amorphous InGaZnO4 of low density (4.75 g/cm³), O atom (bonded to 2 Ga and 1 Zn; 3.89 Å from the defect) at an O vacancy (charge 0; the missing O was bonded to 1 In, 1 Ga and 1 Zn; nearest metals In at 1.5 Å, Zn at 1.7 Å, Ga at 2.7 Å, Zn at 2.9 Å and Zn at 3.5 Å)
functional: DFT-r2SCAN
remark: such values missed their lab check; a learned potential made the glass; includes a lasting rearrangement of the glass
¹⁷O quadrupolar coupling constant C_Q: -4.37 MHz
quadrupolar asymmetry: 0.84